Formula  System  Theory  Remark  a_iso(²³Na) [MHz]  Anisotropic ²³Na hyperfine constant b (A∥ = a + 2b) [MHz]
MgO  boron–sodium complex (BMg–NaMg), charge +1, spin 1/2, about C1 symmetry, nucleus: Na with 6 O at 2.20 to 2.28 Å, part of the defect, 2.27 Å from the atom with the most spin  PBEsol on HSE06 geometries  the isotropic part lacks core polarization  -2.64  1.47
low quartz (SiO2)  carbon–sodium complex (C_Si–Na_i), charge 0, spin 1/2, about C1 symmetry, nucleus: Na with 6 O at 2.10 to 2.77 Å, part of the defect, 2.91 Å from the atom with the most spin  r2SCAN on HSE06 geometries  the isotropic part lacks core polarization  10.5  0.82